First-principles data

With r2SCAN, we obtain for the niobium molybdenum boride NbMoB<sub>3</sub> in Cmcm an energy of formation of -0.7 eV per atom. Calculations on the (110) facet of cesium protactinium oxide CsPaO<sub>3</sub> in Pm-3m with r2SCAN yield a surface energy of 0.9 J/m².